We ran HSE06 on r²SCAN geometries on an In atom (bonded to 5 O; 3.97 Å from the defect) at interstitial H (charge -1; as a hydroxyl; nearest metals Ga at 2.4 Å, Ga at 2.4 Å, Zn at 2.6 Å, Zn at 3.1 Å and Zn at 3.1 Å) in InGaZnO4 (amorphous) (remark: such values missed their lab check, which had only other elements; a learned potential made the glass; metals trap two of the electrons, and in HSE06 such forms are almost never as stable as charge +1; includes a lasting rearrangement of the glass) and found that its ¹¹⁵In quadrupolar coupling constant C_Q is 172 MHz.